DFT results

amorphous HfO2 with 6.7×10¹⁴ OH/cm², reaction [C3H4F3S]* + Hf(NMe2)4 → NMe2* + [C3H4F3S]Hf(NMe2)3 (Hf(NMe2)4 = tetrakis(dimethylamido)hafnium) at a full inhibitor layer of CF3C2H4SH (bound by CF3C2H4SH + OH* → C3H4SF3* + H2O; 3.3 per nm²), lateral cell area: 1.19 nm² by rev-vdW-DF2//r2SCAN+rVV10 (remark: not checked against measurements; one patch of a glass that a learned potential made) -> ΔEr for forming the adsorbed products from the non-interacting reactants -0.63 eV, ΔE_rxn (separated reactants → separated products) 0.10 eV